First-principles data

[HSE06] baddeleyite-type HfO₂, pair made of an aluminum-on-hafnium substitution and a missing oxygen atom, minimum-energy configuration at every charge state (remark: not checked against measurements): change in formation energy at a hydrostatic volume change of +1.5% (charge +1, Fermi level at the valence band top) = 62 meV, change in formation energy at -2% biaxial strain in the (001) plane (charge +1, Fermi level at the valence band top) = -406 meV, change in formation energy at +2% biaxial strain in the (001) plane (charge +1, Fermi level at the valence band top) = 211 meV, change in formation energy at -1% strain under uniaxial stress along [100] (charge +1, Fermi level at the valence band top) = -45 meV, change in formation energy at +1% strain under uniaxial stress along [100] (charge +1, Fermi level at the valence band top) = 43 meV
[HSE06] anatase TiO₂ (I4₁/amd), iron-on-titanium substitution, minimum-energy configuration at every charge state (remark: an unsure charge correction; the supercell may bias an open shell's anisotropy; not checked against measurements): change in formation energy at a hydrostatic volume change of +1.5% (charge -1, Fermi level at the valence band top) = -38 meV, change in formation energy at +2% biaxial strain in the (001) plane (charge -1, Fermi level at the valence band top) = -124 meV, change in formation energy at +1% strain under uniaxial stress along [100] (charge -1, Fermi level at the valence band top) = -23 meV
[PBEsol] Rh, substitutional chromium (remark: this method missed its lab check): change in formation energy at a hydrostatic volume change of +1.5% = 53 meV, change in formation energy at -1% strain under uniaxial stress along [100] = -16 meV, change in formation energy at +1% strain under uniaxial stress along [100] = 13 meV
[HSE06] 4H-SiC (P63mc), P on C's site next to interstitial H, in its lowest form at each charge (remark: the pair may not be bound; it may have changed its form; not checked against measurements): change in formation energy at a hydrostatic volume change of +1.5% (charge +2, Fermi level at the valence band top) = -338 meV
[HSE06] beta-Si₃N₄, pair made of a carbon-on-nitrogen substitution and an oxygen interstitial, minimum-energy configuration at every charge state (remark: the supercell may bias an open shell's anisotropy; a charge isn't stable at this strain; not checked against measurements): change in formation energy at a hydrostatic volume change of +1.5% (charge 0) = -119 meV, change in formation energy at +2% biaxial strain in the (001) plane (charge 0) = -269 meV
[HSE06] rhombohedral LaAlO3 (R-3c), vacancy of La next to a vacancy of O, in its lowest form at each charge (remark: rough, as the host's stress is far from linear; the supercell may bias an open shell's anisotropy; a charge isn't stable at this strain; not checked against measurements): change in formation energy at a hydrostatic volume change of +1.5% (charge 0) = 5 meV, change in formation energy at -1% strain under uniaxial stress along [100] in the most favourable orientation (charge 0) = -16 meV
[HSE06] wurtzite GaN (P63mc), interstitial Au, in its lowest form at each charge (remark: a charge isn't stable at this strain; not checked against measurements): change in formation energy at a hydrostatic volume change of +1.5% (charge 0) = -447 meV, change in formation energy at -2% biaxial strain in the (001) plane (charge 0) = 1008 meV
[HSE06] Si, pair made of substitutional aluminum and substitutional indium, minimum-energy configuration at every charge state (remark: the pair may not be bound): change in formation energy at a hydrostatic volume change of +1.5% (charge -2, Fermi level at the valence band top) = -151 meV
[HSE06] CuAu-I ordered InGaAs₂ (P4̄m2), pair made of a silicon-on-indium substitution and a missing gallium atom, atomically ordered alloy, global-minimum geometry for each charge state q (remark: not checked against measurements): change in formation energy at a hydrostatic volume change of +1.5% (charge 0) = 116 meV, change in formation energy at +2% biaxial strain in the (001) plane (charge 0) = 33 meV, change in formation energy at -1% strain under uniaxial stress along [100] of the tetragonal cell in the most favourable orientation (charge 0) = -42 meV, change in formation energy at +1% strain under uniaxial stress along [100] of the tetragonal cell in the most favourable orientation (charge 0) = 4 meV
[HSE06] zinc-blende SiGe, germanium–silicon divacancy, atomically ordered alloy, global-minimum geometry for each charge state q (remark: the spin is unsure; a charge isn't stable at this strain; not checked against measurements): change in formation energy at a hydrostatic volume change of +1.5% (charge -3, Fermi level at the valence band top) = 262 meV, change in formation energy at +2% biaxial strain in the (001) plane in the most favourable orientation (charge -3, Fermi level at the valence band top) = -306 meV, change in formation energy at +1% strain under uniaxial stress along [110] in the most favourable orientation (charge -3, Fermi level at the valence band top) = -67 meV
[HSE06] Ge, substitutional chromium, minimum-energy configuration at every charge state (remark: a doubtful electronic state; a charge isn't stable at this strain): change in formation energy at a hydrostatic volume change of +1.5% (charge -2, Fermi level at the valence band top) = -56 meV, change in formation energy at -2% biaxial strain in the (001) plane in the most favourable orientation (charge -2, Fermi level at the valence band top) = -213 meV, change in formation energy at +2% biaxial strain in the (001) plane in the most favourable orientation (charge -2, Fermi level at the valence band top) = -612 meV, change in formation energy at -1% strain under uniaxial stress along [110] in the most favourable orientation (charge -2, Fermi level at the valence band top) = -148 meV, change in formation energy at +1% strain under uniaxial stress along [110] in the most favourable orientation (charge -2, Fermi level at the valence band top) = -150 meV
[HSE06] bixbyite In₂O₃, pair made of an aluminum-on-indium substitution and a nitrogen-on-oxygen substitution, minimum-energy configuration at every charge state (remark: a charge isn't stable at this strain; not checked against measurements): change in formation energy at a hydrostatic volume change of +1.5% (charge +1, Fermi level at the valence band top) = 133 meV, change in formation energy at +2% biaxial strain in the (001) plane in the most favourable orientation (charge +1, Fermi level at the valence band top) = 110 meV
[HSE06] sinoite (Si₂N₂O), pair made of a boron-on-silicon substitution and a hydrogen interstitial, minimum-energy configuration at every charge state (remark: the supercell may bias an open shell's anisotropy; a charge isn't stable at this strain; not checked against measurements): change in formation energy at a hydrostatic volume change of +1.5% (charge +1, Fermi level at the valence band top) = 155 meV, change in formation energy at +2% biaxial strain in the (001) plane (charge +1, Fermi level at the valence band top) = 396 meV, change in formation energy at +1% strain under uniaxial stress along [100] (charge +1, Fermi level at the valence band top) = 87 meV